Simulation summary

hexagonal SrPtIn(10-10) slab in P-62m, film 13.1 angstroms in thickness; PBEsol; surface energy: 0.86 J m⁻²
orthorhombic Hf2N2Se(100) slab in Immm, film 3.6 angstroms in thickness; r²SCAN; surface energy: 1.26 J m⁻²
orthorhombic Sc6Zn5Sn(010) slab in Cmmm, film 21.3 angstroms in thickness; r²SCAN; surface energy: 1.51 J m⁻²
hexagonal BaSr2Au6(10-10) slab in P6/mmm, film 21.4 angstroms in thickness; PET-OMat-S (machine-learned potential); surface energy: 0.58 J m⁻²
tetragonal LiAlO2(110) slab in I41/amd, film 5.5 angstroms in thickness; SCAN+rVV10 (remark: doubtful: it includes the strain energy of another functional's geometry); surface energy: 2.27 J m⁻²
tetragonal NbPd2(110) slab in I4/mmm, film 4.7 angstroms in thickness; r²SCAN+rVV10; surface energy: 2.11 J m⁻²
hexagonal ZrPdAg(10-10) slab in P63/mmc, film 12.3 angstroms in thickness; rev-vdW-DF2 (remark: doubtful: it includes the strain energy of another functional's geometry); surface energy: 2.02 J m⁻²
monoclinic In4Bi(010) slab in C2/m, film 7.0 angstroms in thickness; rMS-RPBEl (remark: doubtful: it includes the strain energy of another functional's geometry); surface energy: 0.28 J m⁻²